{"formula": "Co3Al2Se6 (cobalt aluminum selenide)", "sg": "R3", "case": "120° spin structure", "xc": "DFT (PBEsol)", "mean density of states in a window of roughly ±0.4 eV centred on E_F [states/eV per atom]": 0.694, "largest local magnetic moment (spin contribution) [Bohr magnetons]": 1.492, "energy referenced to the solution from a parallel initial spin alignment [meV per Co atom]": -44.64}
{"formula": "ordered Sc3As2Te0.5S0.5", "sg": "C2/m", "case": "[001] axis strained uniaxially by -2%", "xc": "HSEsol", "mean density of states in a window of roughly ±0.4 eV centred on E_F [states/eV per atom]": 0.278}
{"formula": "BaSnCuSe3 (barium tin copper selenide)", "sg": "P21/m", "case": "-1% (010) biaxial strain", "xc": "DFT (r2SCAN)", "mean density of states in a window of roughly ±0.4 eV centred on E_F [states/eV per atom]": 0.417, "E_strained − E_unstrained [meV/atom]": 1.035, "half-trace of the in-plane stress tensor (compression negative) [GPa]": -0.709}
{"formula": "TaNb2MoS8 (tantalum niobium molybdenum sulfide)", "sg": "P-6m2", "xc": "GFN1-xTB (tight binding)", "remark": "doubtful: it relaxed to a cell whose proportions differ from the given one's by over 8%", "mean density of states in a window of roughly ±0.4 eV centred on E_F [states/eV per atom]": 0.664}
{"formula": "HfMn3Ga8 intermetallic", "sg": "P3m1", "xc": "rev-vdW-DF2", "mean density of states in a window of roughly ±0.4 eV centred on E_F [states/eV per atom]": 0.500, "DOS spin polarization near E_F [%]": -8.42, "largest local magnetic moment (spin contribution) [Bohr magnetons]": 3.486}
{"formula": "NiPdIn2 intermetallic", "sg": "Pmm2", "xc": "DFT (r2SCAN)", "mean density of states in a window of roughly ±0.4 eV centred on E_F [states/eV per atom]": 0.393, "energy relative to the Pmmm ordering [meV/atom]": 2.620}
{"formula": "Ru2Co3PtAl6 intermetallic", "sg": "P4/mmm", "xc": "DFT (r2SCAN)", "mean density of states in a window of roughly ±0.4 eV centred on E_F [states/eV per atom]": 0.431, "DOS spin polarization near E_F [%]": 9.03, "shear modulus (VRH average) [GPa]": 113.7, "E_Hill [GPa]": 286.5, "C11 [GPa]": 306.2, "C12 [GPa]": 142.6}
{"formula": "PuIn2 intermetallic", "sg": "Cmmm", "case": "+2.25% (100) biaxial strain", "xc": "DFT (PBEsol)", "remark": "not the ground state", "mean density of states in a window of roughly ±0.4 eV centred on E_F [states/eV per atom]": 2.556, "largest local magnetic moment (spin contribution) [Bohr magnetons]": 5.240, "E_strained − E_unstrained [meV/atom]": 6.839, "half-trace of the in-plane stress tensor (compression negative) [GPa]": 1.890}
{"formula": "PtMn intermetallic", "sg": "P4/mmm", "xc": "hybrid DFT (HSE06)", "remark": "doubtful: the run may have ended in a false, metastable or unconverged electronic or spin state", "mean density of states in a window of roughly ±0.4 eV centred on E_F [states/eV per atom]": 0.267}
{"formula": "CrSnS2 (chromium tin sulfide)", "sg": "R-3m", "case": "moments aligned in the same direction", "xc": "PBEsol+SOC", "mean density of states in a window of roughly ±0.4 eV centred on E_F [states/eV per atom]": 0.496, "largest local magnetic moment (spin contribution) [Bohr magnetons]": 2.717, "magnitude of the largest atomic orbital magnetic moment [Bohr magnetons]": 0.023}
{"formula": "Na3Tl3Ga2N6 (sodium thallium gallium nitride)", "sg": "P-6", "xc": "DFT (LDA)", "mean density of states in a window of roughly ±0.4 eV centred on E_F [states/eV per atom]": 0.567}
{"formula": "Pd5Sn", "sg": "Pmmn", "xc": "WC", "mean density of states in a window of roughly ±0.4 eV centred on E_F [states/eV per atom]": 0.784}